Simulation summary

ε-Fe by PBE (remark: doubtful; without LO-TO splitting) -> highest Γ-point phonon frequency 324 1/cm